Calculated properties

crystal	system	method	remark	result
the reaction SiCl2CH3* → SiClCH3* + Cl* on Ru/Si-terminated CsCl-type RuSi(110)	-	RPBE//rev-vdW-DF2	not checked against measurements	ΔE of reaction with adsorbates at infinite separation 0.51 eV
bare Pt(111)	one impact of a neutral 4 eV Xe atom, incident at 45° from the normal, on a line that passes 0.97 Å from Pt at the top and 1.34 Å from Pt at the top, slab at 0 K, depths below the host's highest atom, negative above it	r2SCAN molecular dynamics	one trajectory, not a mean	Ek(projectile) at t = 166.8 fs 1.92 eV; Ek(projectile) at t = 172.8 fs 1.89 eV; Ek(projectile) at t = 244.8 fs 2.59 eV; Ek(projectile) at t = 280.8 fs 2.65 eV; Ek(projectile) at t = 316.8 fs 2.63 eV; Ek(projectile) at t = 388.8 fs 2.56 eV
amorphous SiO2 with 4.1×10¹⁴ OH/cm²	reaction Ru(tmm)(CO)3 → Ru(tmm)(CO)2* + CO (Ru(tmm)(CO)3 = tricarbonyl(trimethylenemethane)ruthenium) at a full inhibitor layer of butylphosphonic acid (bound by BuPO3H2 + OH* → PC4H10O3* + H2O; 3.4 per nm²), cell footprint 1.45 nm²	r2SCAN+rVV10	not checked against measurements; from a constrained structure, not a true saddle; one patch of a glass that a learned potential made; the slab has a lower form	apparent activation energy relative to the separated reactants 3.02 eV; ETS − EIS, with the adsorbed state as initial state (IS) 3.79 eV; ETS(inhibited) − ETS(uninhibited), each at its best site 1.99 eV
the gas-phase insertion WF6 + SiCl2 → W(SiCl2F)F5	-	r2SCAN-D4//ωB97X-D3(BJ)	the same calculation in ωB97M-V missed its lab check on transition metals' reaction enthalpies	reaction enthalpy ΔHr (298 K) -117.2 kJ/mol